Simulation summary

Formula	Case	Method	Z*(Te), mean [e]	Z*(Hf), mean [e]	Z*(Zr), mean [e]	Z*(O), mean [e]
Te-doped monoclinic Hf0.5Zr0.5O2 (P21/c) with 6.25% of cation sites substituted	unstressed, disorder represented by a single Hf15Zr15Te2O64 quasirandom cell	r²SCAN+rVV10	5.42	5.21	5.29	-2.63